* WV2S6 (C2/m): r²SCAN+rVV10 atomic volume 18 A^3/atom
* hexagonal PtZrSi (P63mc): PET-OMat-S (machine-learned potential) frequency of the lowest Γ-point optical mode (negative values denote imaginary frequencies) 89.46 cm^-1
* rhombohedral VMn3Ag3Se8 (R-3m): PBEsol frequency of the lowest Γ-point optical mode (negative values denote imaginary frequencies) 31.92 cm^-1
* trigonal Al4Cu5Pt (P3m1): r2SCAN (remark: doubtful) density of states N(E) averaged over approximately E_F ± 0.2 eV 0.287 states/eV per atom
* BeCdZnSe3 (Imm2): PET-OMAD-S (machine-learned potential) heat of formation -0.6 eV atom⁻¹
* cubic SnAu6Sr2 (Fm-3m): PET-MAD-S 1.6 (machine-learned potential) frequency of the lowest Γ-point optical mode (negative values denote imaginary frequencies) 44.82 cm^-1
* trigonal Pb3Cl2Br4 (P-3m1): HSE12s calculated E_gap 3.4 eV
* Heusler SnCuNi2, under uniaxial strain of +1% in the [110] direction: HSE03 density of states N(E) averaged over approximately E_F ± 0.2 eV 0.394 states/eV per atom, average Fermi velocity 8.538 10⁵ m/s, E_strained − E_unstrained 0.421 meV atom⁻¹, stress along the uniaxial loading direction (positive for tension) 0.685 GPa